{"formula": "AgMnScBr6", "sg": "P-31c, no. 163", "xc": "r²SCAN+U+rVV10", "Br quadrupolar coupling magnitude [MHz]": 127, "Br NQR frequency ν_NQR (highest line) [MHz]": 65.5}
{"formula": "La4ZrN4", "sg": "R-3m, no. 166", "xc": "r²SCAN+rVV10", "minimum zirconium–nitrogen bond distance d_min [Å]": 2.35, "minimum lanthanum–nitrogen bond distance d_min [Å]": 2.43}
{"formula": "Lu2Mo3O12", "sg": "C2/c, no. 15", "xc": "r²SCAN + spin-orbit coupling", "spin-orbit-induced spin splitting in the valence band [meV]": 0.00, "spin-splitting parameter α of the valence band [eV Å]": 0.00, "SOC-induced conduction-band spin splitting [meV]": 0.00, "SOC-induced spin-splitting parameter α (conduction band) [eV Å]": 0.00}
{"formula": "SrNi3Zn2", "sg": "P6/mmm, no. 191", "xc": "DFT (r2SCAN)", "elastic stiffness constant C11 [GPa]": 160, "elastic stiffness constant C12 [GPa]": 59.1, "elastic stiffness constant C13 [GPa]": 79.7, "elastic stiffness constant C33 [GPa]": 202, "elastic stiffness constant C44 [GPa]": 58.9}
{"formula": "Ba2Cu3As4", "sg": "Ibam", "xc": "DFT (r2SCAN)", "principal component of the electric field gradient at the barium site [×10²¹ V/m²]": -2.59, "EFG asymmetry parameter η at the Ba site": 0.71, "Ba quadrupolar coupling magnitude [MHz]": 14.8, "Ba NQR frequency ν_NQR (highest line) [MHz]": 8.00}
{"formula": "Ag2PbAuCl6", "sg": "P-1, no. 2", "xc": "r²SCAN+rVV10", "convex hull distance ΔE_hull [meV/atom]": 93, "cohesive energy Ec [eV per atom]": 2.87, "density [g/cm^3]": 5.30, "formation energy with SOC [eV per atom]": -0.722}
{"formula": "Y4Sb3Se", "sg": "Cmmm", "case": "121Sb Mössbauer spectrum", "xc": "r²SCAN+rVV10", "average Mössbauer isomer shift (IS) referenced to InSb [mm/s]": 1.61}
{"formula": "MgNi2Zn", "sg": "Fm-3m, no. 225", "xc": "DFT (r2SCAN)", "reflectivity at 450 nm [%]": 37, "reflectivity at 550 nm [%]": 58, "reflectivity at 633 nm [%]": 63, "reflectivity at 650 nm [%]": 63}
{"formula": "BaPtAl4Ge2", "sg": "R-3m, no. 166", "xc": "DFT (r2SCAN)", "principal component of the electric field gradient at the barium site [×10²¹ V/m²]": -5.64, "EFG asymmetry parameter η at the Ba site": 0.00, "Ba quadrupolar coupling magnitude [MHz]": 32.2, "Ba NQR frequency ν_NQR (highest line) [MHz]": 16.1, "principal component of the electric field gradient at the germanium site [×10²¹ V/m²]": -1.90, "EFG asymmetry parameter η at the Ge site": 0.00}
{"formula": "CuAl2Cr3Se8", "sg": "R3m, no. 160", "xc": "DFT (r2SCAN)", "magnetization M [Bohr magnetons per atom]": 0.0}
{"formula": "NaLi2TiF8", "sg": "P2/m, no. 10", "xc": "DFT (r2SCAN)", "density-of-states mass of conduction electrons [m0]": 8.9, "NC (300 K) [cm^-3]": 6.6e+20, "energy separation to the next conduction band of the same spin [eV]": 2.85, "E_CBM(opposite spin) − E_CBM [eV]": 2.95, "hole effective mass mp* [m0]": 16, "density of states effective mass of holes [m0]": 11}
{"formula": "Li6Eu5Sn9", "sg": "Cmcm, no. 63", "xc": "DFT (r2SCAN)", "Js [T]": 0.16, "P(EF) [%]": -2}
{"formula": "ZrSeS2", "sg": "P21/m", "xc": "r²SCAN+rVV10", "b-axis electron effective mass [m0]": 0.36, "electron mass 6° off the a-axis [m0]": 1.4, "electron effective mass at 6° from the normal to the ab plane [m0]": 4.0}
{"formula": "BaSrCuGe3", "sg": "Fmmm", "xc": "DFT (r2SCAN)", "principal component of the electric field gradient at the barium site [×10²¹ V/m²]": 3.23, "EFG asymmetry parameter η at the Ba site": 0.58, "Ba quadrupolar coupling magnitude [MHz]": 18.4, "Ba NQR frequency ν_NQR (highest line) [MHz]": 9.70, "principal component of the electric field gradient at the strontium site [×10²¹ V/m²]": -1.11, "EFG asymmetry parameter η at the Sr site": 0.43}
{"formula": "Eu2ClF3", "sg": "P-4m2, no. 115", "xc": "hybrid DFT (HSE06)", "calculated Eg (direct) [eV]": 2.86}
{"formula": "CsRbIn2I8", "sg": "R-3, no. 148", "xc": "r²SCAN+rVV10", "per-atom electron population of the occupied In(5p) states": 1.6, "per-atom electron population of the occupied I(5p) states": 5.3, "occupied I 5p band center relative to the valence band maximum [eV]": -1.06}
{"formula": "Sr2Pt3ZnSi4", "sg": "P-4m2, no. 115", "xc": "DFT (r2SCAN)", "bandwidth of hyperbolic dispersion [eV]": 0.00, "average interband ε₂ between 800 and 2500 nm": 30}
{"formula": "LaCrN2H", "sg": "P4/mmm, no. 123", "xc": "DFT (r2SCAN)", "ΔHf [eV per atom]": -1.0}
{"formula": "Na2InGaO4", "sg": "P2/m", "xc": "DFT (r2SCAN)", "mean Bader charge on sodium atoms [e]": 0.86, "mean Bader charge on indium atoms [e]": 1.88, "mean Bader charge on gallium atoms [e]": 1.92, "mean Bader charge on oxygen atoms [e]": -1.38}
{"formula": "BaPtRuO6", "sg": "P312, no. 149", "xc": "DFT (r2SCAN)", "elastic stiffness constant C11 [GPa]": 191, "elastic stiffness constant C12 [GPa]": 117, "elastic stiffness constant C13 [GPa]": 59.4, "elastic stiffness constant C33 [GPa]": 102, "elastic stiffness constant C44 [GPa]": 30.2, "elastic stiffness constant C15 [GPa]": 13.7}
{"formula": "Mo2Co5Ir", "sg": "Amm2, no. 38", "xc": "DFT (r2SCAN)", "minimum molybdenum–cobalt bond distance d_min [Å]": 2.50, "NN Co–Co separation [Å]": 2.51, "minimum cobalt–iridium bond distance d_min [Å]": 2.51}
{"formula": "Ta2Pt9Ag", "sg": "P4/mmm", "xc": "DFT (r2SCAN)", "minimum tantalum–platinum bond distance d_min [Å]": 2.68, "NN Pt–Pt separation [Å]": 2.77, "minimum platinum–silver bond distance d_min [Å]": 2.82}
{"formula": "YScIr2Ga4", "sg": "Amm2", "xc": "DFT (r2SCAN)", "density of states at the Fermi energy including spin-orbit interaction [per eV per atom]": 0.56}
{"formula": "C9H10BrIO", "sg": "P-1, no. 2", "xc": "hybrid DFT (HSE06)", "calculated Eg (direct) [eV]": 3.65, "bandgap calculated with spin–orbit coupling (SOC) [eV]": 3.61, "calculated min. direct gap (incl. SOC) [eV]": 3.65}